Calculations on rhombohedral U3As4 (space group R-3m) with GGA-PBE yield a density of 9.13 g/cm³, an energy above competing phases of 319 meV/atom, a cohesive energy of 4.83 eV/atom and a states at Fermi level of 0.87 per eV per atom. With r2SCAN+rVV10, we obtain for orthorhombic K2Co4As2Cl (space group Cmmm) a density of 4.89 g/cm³, an energy above competing phases of 105 meV/atom, a cohesive energy of 3.86 eV/atom and a states at Fermi level of 0.40 per eV per atom. With r2SCAN+rVV10, we obtain for GdIBr (space group P-3m1) a density of 6.09 g/cm³ and a cohesive energy of 4.15 eV/atom. With r2SCAN+U, we obtain for LiFeAsO4 (space group Imma) a density of 4.71 g/cm³. With r²SCAN, we obtain for rhombohedral BaSi2S5 (space group R-3c) a density of 2.90 g/cm³, an energy above competing phases of -28 meV/atom and a cohesive energy of 4.55 eV/atom. With r2SCAN+rVV10, we obtain for cubic Cs2RbInBr6 (space group Fm-3m) a density of 3.98 g/cm³, an energy above competing phases of 46 meV/atom and a cohesive energy of 3.03 eV/atom. Calculations on orthorhombic Na2SiN2 (space group Ibam) with r2SCAN+rVV10 yield a density of 2.76 g/cm³, an energy above competing phases of -19 meV/atom and a cohesive energy of 4.15 eV/atom. With r²SCAN, we obtain for tetragonal Lu2Ag2In (space group P4/mbm) a density of 10.06 g/cm³, an energy above competing phases of 15 meV/atom, a cohesive energy of 3.74 eV/atom and a states at Fermi level of 0.62 per eV per atom. With r²SCAN, we obtain for orthorhombic MnCo2B3 (space group Pnma) a density of 7.17 g/cm³ and a states at Fermi level of 0.414 per eV per atom. Calculations on trigonal MnPa2O6 (space group P-3m1) with r2SCAN+U yield a density of 8.84 g/cm³ and an energy above competing phases of 56 meV/atom. Calculations on tetragonal CsNaS (space group P4/nmm) with GGA-PBE yield a density of 3.34 g/cm³, an energy above competing phases of -25 meV/atom and a cohesive energy of 2.70 eV/atom. Calculations on monoclinic CsCrCl3 (space group Cc) with r2SCAN+U+rVV10 yield a density of 3.63 g/cm³ and an energy above competing phases of -30 meV/atom. Experimentally, BaSi2O5 (Pnma) has a density of 3.73 g/cm³. With GGA-PBE, we obtain for BaSi2O5 (space group Cmc21) a density of 3.51 g/cm³ and a cohesive energy of 6.20 eV/atom. With r2SCAN+U, we obtain for tetragonal Mg3CoO4 (space group I4/mmm) a density of 4.33 g/cm³ and an energy above competing phases of -2 meV/atom. Experiment gives CoPS (pyrite-type derivative, tetragonal) a density of 5.08 g/cm³ (298 K, X-ray density). With r²SCAN, we obtain for monoclinic CoPS (space group P2_1/c) a density of 5.02 g/cm³, an energy above competing phases of -93 meV/atom and a cohesive energy of 4.30 eV/atom. With r2SCAN+rVV10, we obtain for tetragonal KNi2P2 (space group I4/mmm) a density of 4.02 g/cm³, an energy above competing phases of -12 meV/atom, a cohesive energy of 4.12 eV/atom and a states at Fermi level of 0.47 per eV per atom.